Computed values

Within transition-state theory on PBEsol, an isolated Al adatom at the A-type step (square microfacet) of Pt(111) (remark: the same calculation in r2SCAN+rVV10 missed its lab check on barriers; the prefactor is assumed, and may be tenfold off) is found to have a per-path rate constant for interlayer exchange down the step at 25 °C of 4.9e+07 s⁻¹, a per-path rate constant for interlayer exchange down the step at 100 °C of 4.9e+08 s⁻¹, a per-path rate constant for interlayer exchange down the step at 250 °C of 6.7e+09 s⁻¹ and a per-path rate constant for interlayer exchange down the step at 400 °C of 2.9e+10 s⁻¹.

an isolated Ta adatom at the A-type step (square microfacet) of Co(0001) was studied in transition-state theory on r2SCAN+rVV10 with RPBE's prefactor (remark: this method missed its lab check on barriers; the prefactor is assumed, and may be tenfold off), where its per-path rate constant for interlayer exchange down the step at 25 °C equals 1.4e+09 s⁻¹, its per-path rate constant for interlayer exchange down the step at 100 °C equals 5.9e+09 s⁻¹, its per-path rate constant for interlayer exchange down the step at 250 °C equals 3.2e+10 s⁻¹ and its per-path rate constant for interlayer exchange down the step at 400 °C equals 8e+10 s⁻¹.

a single Cu adatom at a close-packed step of Ag(100) was studied in transition-state theory on r2SCAN+rVV10 (remark: this method missed its lab check on barriers; the prefactor is assumed, and may be tenfold off), where its per-path rate constant for interlayer exchange down the step at 25 °C equals 5.2e+06 s⁻¹, its per-path rate constant for interlayer exchange down the step at 100 °C equals 7.7e+07 s⁻¹, its per-path rate constant for interlayer exchange down the step at 250 °C equals 1.7e+09 s⁻¹ and its per-path rate constant for interlayer exchange down the step at 400 °C equals 9.3e+09 s⁻¹.

Within transition-state theory on RPBE with PBEsol's prefactor, a single Rh adatom at an A-type step on Rh(111) with Sb in every other edge site (remark: the same calculation in r2SCAN+rVV10 missed its lab check on barriers; the adatom is metastable, as it's lower once it enters or rearranges the surface; the added element's arrangement is assumed; the prefactor is assumed, and may be tenfold off; only a scale, as the barrier is under 3 kT) is found to have a per-path rate constant for interlayer exchange down the step at 25 °C of 1.5e+12 s⁻¹, a per-path rate constant for interlayer exchange down the step at 100 °C of 1.5e+12 s⁻¹, a per-path rate constant for interlayer exchange down the step at 250 °C of 1.6e+12 s⁻¹ and a per-path rate constant for interlayer exchange down the step at 400 °C of 1.7e+12 s⁻¹.